Computed values

r2SCAN+rVV10 predicts that acetic acid adsorbed on α-quartz SiO2(0001) with 9.7 F per nm² (intact molecule, surface coverage 0.70 nm^-2) has a shortest O-H···F hydrogen bond length, from adsorbate H to acceptor F of 1.99 Å, a largest Δr(C–O) upon adsorption of -0.016 Å, a largest Δr(C–H) upon adsorption of 0.006 Å and a largest Δd(C-C) on adsorption of -0.005 Å.